DFT results

formula & space group & functional & remark & result \\
\hline
body-centered cubic Li (111)/fcc Cu (111), coincidence cell 3 & - & r²SCAN+rVV10 & - & interfacial work of separation 2.01 J/m^2; shortest nearest-neighbour distance across the interface 2.45 Å; CPD -2.05 eV \\
SiC (110) (F-43m)/rhombohedral RbHoO2 (10-14) heterojunction, coincidence cell 2 & - & r²SCAN+rVV10 with HSE06 band edges & 4f levels left out & valence band step from the substrate to the film 1.47 eV; conduction band step from the substrate to the film -1.37 eV \\
Hg0.6875Mg0.3125Se0.1875Te0.8125/CdTe heterostructure on a (001) CdTe substrate & - & HSE06+SOC & - & conduction band step from the first layer to the second layer 0.671 eV; valence band step from the second layer to the first layer 0.148 eV; theoretical energy gap of the first layer 0.448 eV; theoretical energy gap of the second layer 1.27 eV \\
KNbO3/NaTaO3 on SrTiO3(001) & - & a dielectric-dependent hybrid+SOC & this method failed a lab check: barrier for electrons & conduction band step from the first layer to the second layer 1.13 eV \\
P-3m1 PtSe2(0001) on P42/mnm GeO2(110) & - & r²SCAN+rVV10 with HSE06 band edges & this method failed a lab check: a barrier's change between two metals on one substrate & electron Schottky barrier 0.119 eV; hole Schottky barrier 3.63 eV \\
trigonal TiSe2 (0001)/rhombohedral LaSb5O12 (10-11) & - & r²SCAN+rVV10 & this method failed a lab check: work of separation & interfacial work of separation 0.166 J/m^2 \\
fcc Cu (111)/orthorhombic Ni3B (010) & - & r²SCAN+rVV10 & - & interfacial work of separation 4.20 J/m^2; shortest nearest-neighbour distance across the interface 2.36 Å; CPD 0.0828 eV \\
MnLaSi2 & Cmcm, no. 63 & r²SCAN & - & W_adh with Al(001) (DFT, r²SCAN) 2.33 J/m^2 \\